DFT results

compound; space group; system; method; remark; result; lab value
Mn3TaO8; P1, #1; wavelength: 193; HSE06 hybrid DFT; -; "index of refraction at λ = 193 nm (HSE06) 2.21; birefringence at 193 nm from the HSE06 band structure 0.280"; -
LiTi4Ru6SnSb3; R3m, #160; -; r2SCAN+rVV10; -; "m_h* along the heaviest direction 3.55 m_0; splitting between the top two valence bands at the VBM 0.00 eV; minimum VB1–VB2 splitting over states near the VBM 0.00 eV; splitting between the spin-up and spin-down valence band maxima 0.00 eV"; -
HgGaAsS; Pmn21; -; r2SCAN+rVV10; -; magnetic moment 0.00 μB/atom; -
Li2HfPt2Ag; P4/mmm, #123; -; GGA-PBEsol; -; calculated band gap 0.00 eV; -
4H-zinc sulphide; -; temperature: 300; Boltzmann equation in the hybrid HSE06; -; "HSE06 lattice thermal conductivity κ_lat at 300 K, averaged over x, y and z 30.5 W/(m K); smallest principal value of the HSE06 BTE lattice thermal conductivity tensor at 300 K 29.67 W/(m K); max/min LTC anisotropy at 300 K (DFT-HSE06 + BTE) 1.04; average phonon linewidth-to-frequency ratio at 300 K from the Boltzmann transport equation with HSE06 1.91 %; wave-like tunneling fraction of κ_L at 300 K from the Boltzmann transport equation with HSE06 0.56 %"; ZnS (zincblende, F-43m): thermal conductivity 0.26 W/(cm K) (300 K)
Sr6AuAl7O16; I-42d; -; r2SCAN meta-GGA; -; "density ρ 4.09 g cm⁻³; E_hull (compound itself excluded from the hull) 8 meV per atom; atomisation energy per atom 5.98 eV atom⁻¹"; -
Mo3AlGe3Si2; C2, #5; -; r2SCAN meta-GGA; -; "density ρ 7.52 g cm⁻³; E_hull (compound itself excluded from the hull) 42 meV per atom; DOS at E_F 0.32 per eV per atom"; -
Sc20Zr7N26; R3m, #160; -; GGA-PBEsol; -; calculated band gap 0.00 eV; -
tantalum borate (TaBO4); I4_1/amd, #141; -; HSE06 hybrid DFT; -; formation enthalpy -2.80 eV atom⁻¹; -
Zr2MnCo4SnSb2; P3m1; double counting: fixed, bands: r2scan, kelvin: 600; r2SCAN+DMFT at 600 K with a fixed double counting, paramagnetic, with an assumed rate for phonons; -; "ρ(T = 600 K) calculated within DMFT 468 uOhm cm; Seebeck coefficient S of the paramagnetic phase at T = 600 K from DMFT -30 uV/K"; -
NaSb; Pnma, #62; -; r2SCAN meta-GGA; -; "elastic shear modulus 9 GPa; tensile modulus 22 GPa"; -
Ta16B15; Cmm2; -; r2SCAN meta-GGA; -; calculated band gap 0.00 eV; -
Cs2Cd2Te3; P4_12_12, #92; -; r2SCAN+rVV10; -; "density ρ 5.03 g cm⁻³; E_hull (compound itself excluded from the hull) 61 meV per atom; atomisation energy per atom 2.56 eV atom⁻¹"; -
rock-salt rubidium hydride; -; -; r2SCAN with independent particles and HSE06's gap, at long wavelengths; -; "zero-frequency birefringence at the independent-particle level 0.000; static refractive index in the independent-particle approximation 1.60"; -
ZnAl3GeN5; P2221; -; r2SCAN meta-GGA; -; "high-frequency relative permittivity 4.76; min ω_opt(Γ) 90 cm^-1; highest zone-centre phonon wavenumber with the longitudinal-optical (LO) correction 882 cm^-1; mean wavenumber of the polar vibrational modes 609 cm^-1"; -
CsRbZrTe3(110) surface; P2_1/c, #14; -; r2SCAN meta-GGA; -; E_surf 0.19 J/m²; -
ScSbO4; P2_1/c, #14; -; r2SCAN, quasi-harmonic to first order; -; "direction-averaged linear expansion coefficient α_L(300 K) computed with the r2SCAN functional 3.9 10⁻⁶/K; mean α_L (r²SCAN, 300–1000 K) 5.3 10⁻⁶/K; average Grüneisen parameter at 300 K (r2SCAN) 0.85; α_V B_T (300 K, r²SCAN) 2.19 MPa/K"; -
Ga2SnS3; P3m1; -; r2SCAN+rVV10; -; formation enthalpy -0.64 eV atom⁻¹; -
ThInSnSb; P2_1/m, #11; -; r2SCAN meta-GGA; -; bulk elastic modulus 65 GPa; -
HfTi4B4C3; P-3m1, #164; -; r2SCAN meta-GGA; -; "ρ_ph(300 K) along the best-conducting direction (r2SCAN) 8.35 uOhm cm; resistivity anisotropy ρ_max/ρ_min (r2SCAN) 1.09; r2SCAN electron-phonon resistivity at 77 K in the Ziman approximation 0.32 uOhm cm; r2SCAN relative temperature coefficient of the electron-phonon resistivity, d(ln ρ)/dT, at 300 K 0.550 % per K; τ_Drude (300 K, r2SCAN) 39.7 fs; unscreened plasma frequency ω_p from the r²SCAN functional 3.74 eV"; -
Al3BS6; P6_3, #173; -; time-dependent r2SCAN; -; energy of the dominant peak in the electron energy-loss spectrum from time-dependent DFT 18.8 eV; -
AuGeSiP3(101) surface; Cc, #9; -; r2SCAN+rVV10; -; E_surf 0.75 J/m²; -
Si5C2N4; Cmc2_1, #36; -; HSE06 hybrid DFT; -; volume 10.5 Å^3/atom; -
RbIr2B2; I4/mmm, #139; -; r2SCAN meta-GGA; -; bulk elastic modulus 74 GPa; -
ordered Hg0.5Zn0.5Te; P-4m2, #115; -; r2SCAN meta-GGA; -; "elastic shear modulus 18 GPa; tensile modulus 48 GPa"; -
TiV5N3; Cm, #8; -; r2SCAN meta-GGA; -; "elastic shear modulus 144 GPa; tensile modulus 368 GPa"; -
CaLa2Se4; I-42d, #122; -; HSE06, on the structure from HSEsol; -; HSE06 electronic dielectric constant 7.52; -
TeSe5(10-2) surface; P1, #1; -; r2SCAN+rVV10; -; E_surf 0.24 J/m²; -
tungsten aluminum boride MAB phase; -; -; r2SCAN+rVV10, with independent particles; -; "optical constant k of the film at 193 nm 2.83; film RI at 193 nm 2.22; absorber thickness for OD = 3 at λ = 193 nm 36 nm"; -
Ac3GeSe2; Immm, #71; -; r2SCAN meta-GGA; -; "unscreened plasma frequency ω_p from the r²SCAN functional 3.45 eV; ρ(300 K) for 8 nm × 8 nm wire from r2SCAN 47.6 uOhm cm; r2SCAN electron-phonon resistivity at 77 K in the Ziman approximation 5.40 uOhm cm; Drude scattering time τ at 300 K 14.6 fs; r2SCAN relative temperature coefficient of the electron-phonon resistivity, d(ln ρ)/dT, at 300 K 0.349 % per K; resistivity anisotropy ρ_max/ρ_min (r2SCAN) 1.16"; -
Mn5Sc2S8; I4/mmm; -; r2SCAN meta-GGA; the magnetic order is undecided; magnetic moment 0.33 μB/atom; -
Sc2MgAl5; P4/mmm, #123; -; r2SCAN+rVV10; -; bulk elastic modulus 85 GPa; -